Bi2SSe2 in R-3m | optB86b-vdW (remark: without LO-TO splitting) | highest zone-center phonon frequency 215 cm⁻¹
NbAu4 in I4/m | HSE (remark: without LO-TO splitting) | highest zone-center phonon frequency 164 cm⁻¹
W2IrPt in Cmmm | PET-MAD-S 1.6 (machine-learned potential) (remark: without LO-TO splitting) | highest zone-center phonon frequency 191 cm⁻¹
Cs2RbTlCl4 in I4/mmm, +1% uniaxial strain along [001] | HSE (remark: without LO-TO splitting) | highest zone-center phonon frequency 125 cm⁻¹
RbNa2P in Pmmn | AM05 (remark: without LO-TO splitting) | highest zone-center phonon frequency 222 cm⁻¹
ordered CdSe0.25Te0.75 in Pm, -1.5% biaxial strain in the (001) plane, other dimensions held | r²SCAN (remark: without LO-TO splitting) | highest zone-center phonon frequency 182 cm⁻¹
MgHg2ZnTe4 in P3m1 | r²SCAN (remark: without LO-TO splitting) | highest zone-center phonon frequency 262 cm⁻¹
CuSnBi in F-43m | PET-OMAD-S (machine-learned potential) (remark: without LO-TO splitting) | highest zone-center phonon frequency 108 cm⁻¹
ordered Hf0.5Zr0.5O2 in P-4m2, at 10 GPa | GGA-PBEsol (remark: without LO-TO splitting) | highest zone-center phonon frequency 696 cm⁻¹
SnTiGe2Te2 in P4mm, +2.4% uniaxial strain along [001] | GGA-PBEsol (remark: without LO-TO splitting) | highest zone-center phonon frequency 209 cm⁻¹
BeCdHgSe3 in P3m1 | r²SCAN (remark: without LO-TO splitting) | highest zone-center phonon frequency 525 cm⁻¹
beta-Ga2O3, +2.4% biaxial strain in the (100) plane | r²SCAN (remark: without LO-TO splitting) | highest zone-center phonon frequency 736 cm⁻¹ [measured: unstrained Ga2O3 (β, C2/m): highest zone-centre phonon 766.7 cm⁻¹ (298 K, Ag(10), highest Raman-active mode)]